Simulation summary

Ag/Cu(100) surface alloy with 0.25 ML Ag in the top layer | r²SCAN+rVV10 (remark: the added element's arrangement is assumed) | first moment of the d-projected DOS of top-layer Ag, relative to the Fermi level -4.59 eV | first moment of the d-projected DOS of top-layer Cu, relative to the Fermi level -2.55 eV
one layer of pseudomorphic Ag on Mo(110) | r²SCAN+rVV10 (remark: the clean slab's structure differs between functionals; the added element's arrangement is assumed) | first moment of the d-projected DOS of top-layer Ag, relative to the Fermi level -4.49 eV